Calculated properties

At the r2SCAN+rVV10 level, AlCuI₂Cl₄ (space group I4̄2m, #121) (remark: the magnetic order is undecided) shows a net moment of 0.03 μB/atom.
According to r²SCAN, TaTi₂Zr (space group C2/m, #12) has a net moment of 0.41 μB/atom.
At the r2SCAN+rVV10 level, Mn₂Cs₃GeCl₉ (space group P6₃/mmc, #194) shows a net moment of 0.00 μB/atom.
According to r2SCAN+rVV10, PdCsCl₃ (space group Ibam, #72) has a net moment of 0.00 μB/atom.
At the r²SCAN level, NaMgHfH5 (space group P3m1) shows a net moment of 0.00 μB/atom.
According to r²SCAN, AlAuSe₂ (space group P4₂/m, #84) has a net moment of 0.00 μB/atom.
At the r²SCAN level, IrNiTc (space group Cmcm, #63) shows a net moment of 0.00 μB/atom.
According to r2SCAN+rVV10, Zr₂SiAsTe₂ (space group Pccm, #49) has a net moment of 0.00 μB/atom.
At the HSE06 level, ZnRbSb (space group P6₃/mmc, #194) shows a net moment of 0.00 μB/atom.
At the HSE06+D3 level, ScSeBr (space group P2₁/m, #11) shows a net moment of 0.00 μB/atom.
According to r²SCAN, BeLi₇B (space group P6̄m2, #187) has a net moment of 0.00 μB/atom.
According to r²SCAN, Al₂MgC₂ (space group P6₃/mmc, #194) has a net moment of 0.00 μB/atom.